Calculated properties

gas-phase PtBr2(CO)⁺ production via e⁻ + PtBr2(CO)2 → PtBr2(CO)⁺ + CO + 2e⁻
functional: CCSD(T)//ωB97X-D3(BJ)
remark: not checked against measurements
thermodynamic threshold (T = 0 K): 11.12 eV

gas-phase dissociative attachment (e + Mn(SiH3)(CO)4 → CO + Mn(SiH3)(CO)3⁻)
functional: B2GP-PLYP-D3(BJ)//ωB97X-D3(BJ)
remark: not checked against measurements; the double hybrid and the other functionals disagree; a ground state's spin is unsure
thermodynamic threshold (T = 0 K): 0.98 eV

gas-phase dissociative electron attachment e⁻ + InMe2(iPr-amd) → InMe(iPr-amd) + CH3⁻, iPr-amd: N,N'-diisopropylacetamidinato
functional: ωB97M-V//ωB97X-D3(BJ)
remark: not checked against measurements
thermodynamic threshold (T = 0 K): 2.79 eV

free-molecule process SiCl2(thf) + e⁻ → SiCl(thf)⁺ + Cl⁻ + e⁻, thf: tetrahydrofuran
functional: CCSD(T)//ωB97X-D3(BJ)
remark: not checked against measurements
thermodynamic threshold (T = 0 K): 6.48 eV

gas-phase dissociative ionization e⁻ + Ti(NHMe)(NMe2)3 → Ti(NMe2)3 + NHMe⁺ (rearranged) + 2 e⁻
functional: B2GP-PLYP-D3(BJ)//ωB97X-D3(BJ)
remark: not checked against measurements
thermodynamic threshold (T = 0 K): 9.75 eV

gas-phase dissociative ionization e⁻ + BBr3(NHMe2) → BBr3⁺ + HNMe2 + 2 e⁻
functional: r²SCAN-D4//ωB97X-D3(BJ)
remark: not checked against measurements
thermodynamic threshold (T = 0 K): 11.51 eV

gas-phase dissociative ionization e⁻ + Hf(OMe)4(OMe2) → Hf(OMe)3(OMe2) + OCH3⁺ (rearranged) + 2 e⁻
functional: r²SCAN-D4//ωB97X-D3(BJ)
remark: not checked against measurements
thermodynamic threshold (T = 0 K): 12.34 eV

gas-phase dissociative electron attachment e⁻ + MgCp(NHMe) → Mg(NHMe) + Cp⁻
functional: CCSD(T)//ωB97X-D3(BJ)
remark: not checked against measurements
thermodynamic threshold (T = 0 K): 1.83 eV

gas-phase dissociative electron attachment e⁻ + Mo(NtBu)Br → MoBr⁻ + NtBu
functional: CCSD(T)//ωB97X-D3(BJ)
remark: not checked against measurements; some of this molecule's thresholds have a large triples correction
thermodynamic threshold (T = 0 K): 3.57 eV

gas-phase ion-pair formation e⁻ + Fe(C2Me2)(CO)4 → Fe(CO)4⁻ + MeC≡CMe⁺ + e⁻, C2Me2: 2-butyne
functional: r²SCAN-D4//ωB97X-D3(BJ)
remark: not checked against measurements; the double hybrid and the other functionals disagree
thermodynamic threshold (T = 0 K): 7.67 eV

the gas-phase dissociative ionization e⁻ + Pt(OH)(hfac) → Pt(hfac) + OH⁺ + 2 e⁻, hfac: hexafluoroacetylacetonato
functional: ωB97M-V//ωB97X-D3(BJ)
remark: not checked against measurements
thermodynamic threshold (T = 0 K): 16.35 eV

gas-phase dissociative electron attachment e⁻ + ScH(NMe2)2 → Sc(NMe2)2 + H⁻
functional: B2GP-PLYP-D3(BJ)//ωB97X-D3(BJ)
remark: not checked against measurements
thermodynamic threshold (T = 0 K): 2.62 eV